Computed values

According to PET-OMat-S (machine-learned potential), tetragonal KZn4As3 (P4/mmm) has an elastic constant C44 of 5.84 GPa, a Poisson's ratio (Hill average) of 0.304, a longitudinal speed of sound in a polycrystal of 3.052 km/s, a transverse speed of sound in a polycrystal of 1.620 km/s and an elastic Debye temperature of 190.3 K.
At the GGA-PBEsol level, Hf$_{2}$Ti$_{2}$In (Pmmm, No. 47) ((001) biaxial strain, ε = +2%) shows a volume of 19.9 Å³/atom.